Computed values

* SrBa2SeO6 [Fm-3m], P substituting for O, 1 of 24 replaced: DFT (LDA) net spin moment of the cell 1 μB, largest spin moment on one atom 0.320 μB
* ScAsO3 [R3m]: DFT-HSE06 lattice constant a 5.744 Å, lattice constant c 7.676 Å, density 3.813 g/cm³, mean distance to the nearest neighbour 1.849 Å, mean distance from As to its 3 nearest neighbours 1.803 Å
* Al2Ti3 [C2/m]: DFT-PBEsol lattice constant a 7.721 Å, lattice constant b 4.461 Å, lattice constant c 5.324 Å, density 4.085 g/cm³, mean distance to the nearest neighbour 2.688 Å, mean distance from Al to its 14 nearest neighbours 2.941 Å
* Tl2SeBr6 [I4/m], (1 0 1) surface plane, film thickness 11.8 Å: GAM electron affinity 4.45 eV
* alpha′-FeCo, Bi substituting for Fe, 1 of 16 replaced: SevenNet-l3i5 (machine-learned potential) substitution energy 0.87 eV
* GaNiRuV [I-4m2]: DFT-r2SCAN lattice constant a 3.832 Å, lattice constant c 6.901 Å, density 9.191 g/cm³, mean distance to the nearest neighbour 2.578 Å, shortest distance between two atoms 2.578 Å
* V2MgO4 [I41/amd], Cd substituting for vanadium, 1 of 8 replaced: PBEsol+U density of states within about 0.4 eV of the Fermi level 0.171 states/eV per atom, spin polarisation near the Fermi level 42.02 %, net spin moment of the cell 1 μB, largest spin moment on one atom 1.845 μB
* SrBaNaO6I [F-43m]: MACE-MPA-0 (machine-learned potential) elastic Debye temperature 392.5 K